{"formula": "intermetallic Y2PdAg", "sg": "P4/mmm", "case": "(110) slab, 5.0 Å film", "xc": "HSE06", "electronic density of states near the Fermi level (within about 0.2 eV) [states/eV per atom]": 0.773}
{"formula": "magnesium platinum silicide (Mg4PtSi2)", "sg": "R-3m", "xc": "PBEsol", "electronic density of states near the Fermi level (within about 0.2 eV) [states/eV per atom]": 0.370, "VRH shear modulus G [GPa]": 35.23, "VRH Young's modulus [GPa]": 89.66, "C11 [GPa]": 105.2, "C12 [GPa]": 46.76, "C13 [GPa]": 32.05}
{"formula": "MgNi6Ga8", "sg": "R-3", "case": "(10-11) surface, 11.2 Å film", "xc": "r2SCAN-L", "electronic density of states near the Fermi level (within about 0.2 eV) [states/eV per atom]": 0.376}
{"formula": "intermetallic Cu8In", "sg": "I4/mmm", "case": "(110) slab, 11.0 Å film", "xc": "HISS", "electronic density of states near the Fermi level (within about 0.2 eV) [states/eV per atom]": 0.234}
{"formula": "LaCu2P2", "sg": "I4/mmm", "xc": "PBEsol", "electronic density of states near the Fermi level (within about 0.2 eV) [states/eV per atom]": 0.328, "VRH shear modulus G [GPa]": 50.11, "VRH Young's modulus [GPa]": 130.6, "C11 [GPa]": 219.0, "C12 [GPa]": 51.74, "C13 [GPa]": 84.57}
{"formula": "Rh5CuAl6", "sg": "Immm", "case": "(001) surface, 6.4 Å film", "xc": "HSE06", "remark": "doubtful", "electronic density of states near the Fermi level (within about 0.2 eV) [states/eV per atom]": 0.241}
{"formula": "TaNiSi", "sg": "Pnma", "case": "(100) surface, 9.2 Å film", "xc": "PBEsol", "electronic density of states near the Fermi level (within about 0.2 eV) [states/eV per atom]": 0.869}
{"formula": "intermetallic V5Mo7", "sg": "C2/m", "case": "(100) slab, 6.5 Å film", "xc": "HSE12s", "electronic density of states near the Fermi level (within about 0.2 eV) [states/eV per atom]": 0.918}
{"formula": "Hf2CrN3", "sg": "Immm", "xc": "HSE06", "electronic density of states near the Fermi level (within about 0.2 eV) [states/eV per atom]": 0.173, "DOS spin polarization near E_F [%]": -11.36, "maximum spin magnetic moment on a single atom [Bohr magnetons]": 2.968}
{"formula": "niobium tungsten molybdenum carbide (NbWMo2C2)", "sg": "P2_1", "case": "(001) slab, 18.2 Å film", "xc": "optB88-vdW", "electronic density of states near the Fermi level (within about 0.2 eV) [states/eV per atom]": 0.621}
{"formula": "W3GeSi5", "sg": "I4mm", "xc": "PBEsol", "electronic density of states near the Fermi level (within about 0.2 eV) [states/eV per atom]": 0.107, "VRH shear modulus G [GPa]": 191.7, "VRH Young's modulus [GPa]": 447.7, "C11 [GPa]": 429.5, "C12 [GPa]": 123.1, "C13 [GPa]": 99.57}
{"formula": "platinum palladium silver boride (PtPdAgB)", "sg": "R3m", "case": "(11-20) slab, 9.2 Å film", "xc": "PBEsol", "electronic density of states near the Fermi level (within about 0.2 eV) [states/eV per atom]": 0.300}
{"formula": "SrCa4Ag2", "sg": "P21/m", "case": "(100) surface, 7.7 Å film", "xc": "LDA", "electronic density of states near the Fermi level (within about 0.2 eV) [states/eV per atom]": 0.830}
{"formula": "palladium tin antimonide (Pd6SnSb2)", "sg": "P-62m", "case": "(10-10) slab, 6.4 Å film", "xc": "PBEsol", "electronic density of states near the Fermi level (within about 0.2 eV) [states/eV per atom]": 0.510}
{"formula": "tin manganese telluride (Sn2MnTe4)", "sg": "C2/m", "case": "(100) slab, 13.5 Å film", "xc": "HSE06", "electronic density of states near the Fermi level (within about 0.2 eV) [states/eV per atom]": 0.297, "DOS spin polarization near E_F [%]": 22.22, "maximum spin magnetic moment on a single atom [Bohr magnetons]": 4.322}
{"formula": "intermetallic Zn4Al", "case": "slab model of the (10-11) surface, about 10 Å thick ({733} on the underlying cubic axes), with Li for the outermost Zn", "xc": "PBEsol", "remark": "doubtful", "electronic density of states near the Fermi level (within about 0.2 eV) [states/eV per atom]": 0.373}